intermetallic Y2AuPd3 (space group P4mm) (+1.5% uniaxial strain along [100], other dimensions held) was studied in PBEsol (remark: doubtful), where its density of states within about 0.2 eV of the Fermi energy equals 0.438 states/eV per atom. intermetallic Pt3Au7 (space group Amm2) was studied in PET-OMat-S (machine-learned potential), where its lowest zone-center optical phonon frequency (negative if imaginary) equals 45.14 cm-1. Within r2SCAN, the potassium indium oxide KInO2 (space group R-3m) (on the lattice of AgInO2) is found to have a c11 of 213.3 GPa, a c12 of 89.07 GPa, a c13 of 134.7 GPa, a c33 of 435.9 GPa and a c44 of -90.74 GPa. the lead tin selenide Pb3SnSe4 (space group C2/m) (at 1 GPa) was studied in vdW-DF-cx, where its volume equals 28 Å³ per atom.